Calculated properties

amorphous Si2N2O with 1.7 NH2, 3.4 OH and 3.4 NH per nm², etch step (*NH)2(*O)Si(OH) + HF(g) + NH3(g) → (*NH)2SiF(OH) + *OH + NH3(g) (HF breaking the Si-O back bond, with NH3 as the proton's relay), at the Si that starts bonded to O at 1.62, O at 1.66, N at 1.70 and N at 1.73 Å, whose 1.66 Å bond breaks, 1.18 nm² cell by transition-state theory on HSE06-D3(BJ)//r2SCAN+rVV10 (remark: r2SCAN+rVV10 missed its lab check on barriers; a higher saddle may lie on the way; a proton is already shared or passed in the adsorbed state; its edge-sharing tetrahedra may be unusually reactive; one patch of a glass that a learned potential made; one site of one small amorphous model; the surface is metastable, as it has a lower form) -> log10 of the rate constant in s⁻¹ for passage from the adsorbed state through the TS at 25 °C -14.1, log10 of the rate constant in s⁻¹ for passage from the adsorbed state through the TS at 250 °C -2.6, log10 of the rate constant in s⁻¹ for passage from the adsorbed state through the TS at 600 °C 3.5